First-principles data

A surface Ga atom (bonded to 4 O, and to F of the adsorbate; 1.9 Å below the adsorbate-free surface's top heavy atom) beside reacted CF2 (split into CF (on Ga and O) and F (on Ga and Zn)) on clean a-InGaZnO4 slab (coverage = 0.86/nm2) was studied in PBEsol ΔSCF on r2SCAN+rVV10 geometries (remark: its lab check passed, but had no case like this; one small patch, and a learned potential made the glass; other products may be lower), where its Ga 2p3/2 chemical shift referenced to the substrate's own Ga 2p3/2 line equals 0.73 eV.